Computed values

Crystal & Symmetry & System & Functional & Largest shift of a host atom [Å] \\
\hline
rock-salt gallium nitride & - & O$_{i}^{0}$ center, 32-site supercell & PBE & 0.695 \\
Si$_{4}$GeC$_{3}$ & P$\bar{4}$3m, cubic & Ge$_{i}^{0}$ center, 32-site supercell & PBEsol & 1.732 \\
3C-silicon carbide & F$\bar{4}$3m, cubic & F$_{i}^{0}$ center, 54-site supercell & LDA & 0.090 \\
ferroelectric lithium niobate & R3c, rhombohedral & O$_{i}^{0}$ center, 40-site supercell & PBE & 0.718 \\
niobium monoxide & Pm$\bar{3}$m, cubic & H$_{i}^{0}$ center, 24-site supercell & r2SCAN & 0.004 \\
C14 Be2Mo & P63/mmc & neutral Mo-on-Be antisite (site 2 of 2), 36-atom cell & PBEsol & 0.139 \\
ordered Mg$_{0.25}$Zn$_{0.75}$O & P3m1, trigonal & Zn$_{i}^{0}$ center, 32-site supercell & r2SCAN & 0.807 \\
Lu$_{3}$InN$_{4}$ & C2/m, monoclinic & N$_{i}^{0}$ center, 32-site supercell & PBEsol & 0.501 \\